DFT results

Compound  Space group  Case  Theory  Remark  Isotropic hyperfine interaction constant for the osmium-189 nucleus [MHz]
beta-trisilicon tetranitride  -  Os_Si defect, charge -1, spin 1/2, about Cs symmetry, nucleus: Os with 5 N at 1.89 to 2.46 Å, part of the defect and with the most spin  HSE06  transition-metal guests' couplings missed their lab check; much of the isotropic part may be the PAW potential's error; the PAW potential made test molecules' isotropic parts too large; the orbital term is left out, and may be large; the isotropic part lacks core polarization; in a test radical the isotropic part was over 25% off the all-electron value  -144
MgO  Fm-3m  Os on Mg's site, charge +2, spin 1, about D4h symmetry, nucleus: Os with 6 O at 1.98 to 2.05 Å, part of the defect and with the most spin  HSE06  transition-metal guests' couplings missed their lab check; much of the isotropic part may be the PAW potential's error; the PAW potential made test molecules' isotropic parts too large; the orbital term is left out, and may be large; the isotropic part lacks core polarization; in a test radical the isotropic part was over 25% off the all-electron value  -331